First-principles data

[r2SCAN+U] trigonal Mg2MnF6 (magnesium manganese fluoride) in P-31m (remark: the magnetic order is undecided): largest atomic moment = 4.32 μB, magnetisation = 0.00 T, lead of parallel spins over the best other order = 0.0 meV per magnetic atom
[r2SCAN+U] tetragonal K2NiO2 (potassium nickel oxide) in I4/mmm: bulk modulus = 34 GPa
[HSE06 hybrid DFT] cubic MgPdTe (magnesium palladium telluride) in F-43m: computed band gap = 0.00 eV
[r2SCAN meta-GGA] orthorhombic Ni4Ta2O9 (nickel tantalum oxide) in Pbcn: net magnetic moment = 0.00 μB/atom
[r2SCAN+rVV10 with independent particles and HSE06's gap, at 2000 nm] tetragonal Ga2SiSe in I-42d, gap: HSE06, wavelength: 2000, thickness: 500: refractive index at 2000 nm, if that lies below the direct gap = 3.26, birefringence at 2000 nm, if that lies below the direct gap = 0.058
[PBEsol+DMFT at 600 K] tetragonal Ca2CoSi2O7 in P-42_1m: magnetic ions' share of the states at the poorer edge of that gap = 4 %
[r2SCAN meta-GGA] Ti2GaN MAX phase: logarithmic mean energy of the phonons that couple in r2SCAN = 28.2 meV, product of λ and the phonons' mean square energy in r2SCAN = 414 meV²
[r2SCAN+rVV10] Cd5TeSe4 in P3m1: density = 5.64 g/cm³, energy above competing phases = 12 meV/atom, cohesive energy = 2.67 eV/atom
[r2SCAN+rVV10] trigonal PbSiTe3 (0001) surface in P-31m: work function = 5.40 eV
[DD-r2SCANH with spin-orbit coupling] chalcopyrite zinc germanium nitride: computed band gap = 3.35 eV; vs experiment: ZnGeN2 (Pna21): band gap 3.3 eV (approximate value)
[r2SCAN meta-GGA] kyawthuite (bismuth antimonate) in C2/c: density = 8.31 g/cm³, energy above competing phases = -73 meV/atom, cohesive energy = 4.21 eV/atom
[r2SCAN+rVV10] rhombohedral BiInTe (bismuth indium telluride) in R-3m: density = 6.97 g/cm³, energy above competing phases = 36 meV/atom, cohesive energy = 2.83 eV/atom, states at Fermi level = 0.05 per eV per atom
[r2SCAN meta-GGA] orthorhombic Ca2ZnN (calcium zinc nitride) in Cmcm: formation energy = -0.66 eV/atom
[r2SCAN meta-GGA] tetragonal Sr3MnTiO7 (strontium manganese titanium oxide) in I4mm: formation energy = -3.05 eV/atom
[r2SCAN+rVV10] K3Sb in P63/mmc: net magnetic moment = 0.00 μB/atom
[HSE06 hybrid DFT] Ge2V3O8 in Cmce: computed band gap = 1.60 eV